Within r²SCAN, Ca6AgIn2 (#136) is found to have a bulk modulus of 30 GPa.